DFT results

At the r2SCAN+rVV10 level, a gain peak (mostly the bend of OH bonded to Al and Si) in the infrared difference spectrum (after less before, reacting groups only, field normal to the surface, 20 cm-1 line width) of the step Al-O-H* + HfCl4 → Al-O-HfCl3* + HCl (earlier: AlMe3 monomer binds at O-H and loses Me as CH4, then H2O replaces the grafted group's Me with OH, releasing CH4 (twice)) on alpha-cristobalite SiO<sub>2</sub> (101) surface carrying 4.9 × 10¹⁴ single silanols/cm² (1.6 nm² cell) (remark: such values missed their lab check in r2SCAN+rVV10; the product may have lower forms) shows a harmonic wavenumber of 1213 cm-1.